DFT results

With r²SCAN-D4//ωB97X-D3(BJ), we obtain for gaseous NbH4⁻ (triplet, anion of: niobium tetrahydride) (remark: the singlet is spin-contaminated, so the true gap is probably about twice this) an Eel(S = 0) − Eel(S = 1) of 0.46 eV.
With ωB97M-V//ωB97X-D3(BJ), we obtain for gaseous MoCl3(PMe3)2⁻ (triplet, anion of: trichlorobis(trimethylphosphine)molybdenum) (remark: the singlet is spin-contaminated, so the true gap is probably about twice this) an Eel(S = 0) − Eel(S = 1) of 0.31 eV.
With B2GP-PLYP-D3(BJ)//ωB97X-D3(BJ), we obtain for gaseous ZrMe⁺ (triplet, cation of: methylzirconium) (remark: the singlet is spin-contaminated, so the true gap is probably about twice this) an Eel(S = 0) − Eel(S = 1) of 0.21 eV.
With PBE0-D3(BJ)//ωB97X-D3(BJ), we obtain for gaseous MoF2(OH)⁺ (triplet, cation of: difluoro(hydroxo)molybdenum) (remark: the singlet is spin-contaminated, so the true gap is probably about twice this) an Eel(S = 0) − Eel(S = 1) of 0.31 eV.
With B2GP-PLYP-D3(BJ)//ωB97X-D3(BJ), we obtain for gaseous RhCp(PMe3) (name: (cyclopentadienyl)(trimethylphosphine)rhodium) (remark: the singlet is spin-contaminated, so the true gap may differ much; a ground state's spin is unsure) an Eel(S = 0) − Eel(S = 1) of 0.04 eV.
With ωB97M-V//ωB97X-D3(BJ), we obtain for gaseous MoCl4(OMe)⁻ (triplet, anion of: tetrachloro(methoxo)molybdenum) (remark: the singlet is spin-contaminated, so the true gap is probably about twice this) an Eel(S = 0) − Eel(S = 1) of 0.35 eV.
Calculations on gaseous Ta(NH2)2⁺ (triplet, cation of: diamidotantalum) with ωB97M-V//ωB97X-D3(BJ) (remark: the singlet is spin-contaminated, so the true gap may differ much; a ground state's spin is unsure) yield an Eel(S = 0) − Eel(S = 1) of 0.00 eV.
With r²SCAN-D4//ωB97X-D3(BJ), we obtain for gaseous AuS⁺ (triplet, cation of: gold monosulfide) (remark: the singlet is spin-contaminated, so the true gap is probably about twice this) an Eel(S = 0) − Eel(S = 1) of 0.31 eV.
Calculations on gaseous RhF (name: rhodium monofluoride) with ωB97M-V//ωB97X-D3(BJ) (remark: the singlet is spin-contaminated, so the true gap may differ much) yield an Eel(S = 0) − Eel(S = 1) of 0.19 eV.
With ωB97M-V//ωB97X-D3(BJ), we obtain for gaseous ZrEt⁻ (triplet, anion of: ethylzirconium) (remark: the singlet is spin-contaminated, so the true gap is probably about twice this) an Eel(S = 0) − Eel(S = 1) of 0.28 eV.
Calculations on gaseous MoH5⁻ (triplet, anion of: molybdenum pentahydride) with PBE0-D3(BJ)//ωB97X-D3(BJ) (remark: the singlet is spin-contaminated, so the true gap is probably about twice this) yield an Eel(S = 0) − Eel(S = 1) of 0.31 eV.
Calculations on gaseous VO(OiPr) (name: isopropoxooxovanadium) with r²SCAN-D4//ωB97X-D3(BJ) (remark: the singlet is spin-contaminated, so the true gap is probably about twice this) yield an Eel(S = 0) − Eel(S = 1) of 0.21 eV.
Calculations on gaseous PtI⁺ (triplet, cation of: platinum monoiodide) with PBE0-D3(BJ)//ωB97X-D3(BJ) (remark: the singlet is spin-contaminated, so the true gap is probably about twice this; the ion may have a lower form) yield an Eel(S = 0) − Eel(S = 1) of 0.09 eV.
Calculations on gaseous IrCl (name: iridium monochloride) with B2GP-PLYP-D3(BJ)//ωB97X-D3(BJ) (remark: the singlet is spin-contaminated, so the true gap is probably about twice this) yield an Eel(S = 0) − Eel(S = 1) of 0.40 eV.
Calculations on gaseous Ta(OMe)2⁺ (triplet, cation of: dimethoxotantalum) with B2GP-PLYP-D3(BJ)//ωB97X-D3(BJ) (remark: the singlet is spin-contaminated, so the true gap may differ much; a ground state's spin is unsure) yield an Eel(S = 0) − Eel(S = 1) of 0.01 eV.
Calculations on gaseous NiS (name: nickel monosulfide) with r²SCAN-D4//ωB97X-D3(BJ) (remark: the singlet is spin-contaminated, so the true gap is probably about twice this) yield an Eel(S = 0) − Eel(S = 1) of 0.42 eV.
Calculations on gaseous Ir(PF3)⁺ (triplet, cation of: (trifluorophosphine)iridium) with r²SCAN-D4//ωB97X-D3(BJ) (remark: the singlet is spin-contaminated, so the true gap is probably about twice this) yield an Eel(S = 0) − Eel(S = 1) of 0.23 eV.
With B2GP-PLYP-D3(BJ)//ωB97X-D3(BJ), we obtain for gaseous TaCl(NMe2)⁻ (triplet, anion of: chloro(dimethylamido)tantalum) (remark: the singlet is spin-contaminated, so the true gap is probably about twice this; a ground state's spin is unsure) an Eel(S = 0) − Eel(S = 1) of 0.20 eV.
With PBE0-D3(BJ)//ωB97X-D3(BJ), we obtain for gaseous GeF⁻ (triplet, anion of: fluorogermylidyne radical) (remark: the singlet is spin-contaminated, so the true gap is probably about twice this) an Eel(S = 0) − Eel(S = 1) of 0.23 eV.
With B2GP-PLYP-D3(BJ)//ωB97X-D3(BJ), we obtain for gaseous OsMe2 (name: dimethylosmium) (remark: the singlet is spin-contaminated, so the true gap is probably about twice this) an Eel(S = 0) − Eel(S = 1) of 0.42 eV.
Calculations on gaseous MoCl2Br2 (name: dibromodichloromolybdenum) with ωB97M-V//ωB97X-D3(BJ) (remark: the singlet is spin-contaminated, so the true gap is probably about twice this) yield an Eel(S = 0) − Eel(S = 1) of 0.32 eV.
With ωB97M-V//ωB97X-D3(BJ), we obtain for gaseous WCl5(OMe2)⁻ (triplet, anion of: pentachloro(dimethyl ether)tungsten) (remark: the singlet is spin-contaminated, so the true gap is probably about twice this) an Eel(S = 0) − Eel(S = 1) of 0.33 eV.
Calculations on gaseous MoO2Br⁻ (triplet, anion of: bromodioxomolybdenum) with PBE0-D3(BJ)//ωB97X-D3(BJ) (remark: the singlet is spin-contaminated, so the true gap may differ much; a ground state's spin is unsure) yield an Eel(S = 0) − Eel(S = 1) of 0.14 eV.
Calculations on gaseous Sb(NMe2) (name: (dimethylamido)antimony) with PBE0-D3(BJ)//ωB97X-D3(BJ) (remark: the singlet is spin-contaminated, so the true gap may differ much; a ground state's spin is unsure) yield an Eel(S = 0) − Eel(S = 1) of 0.12 eV.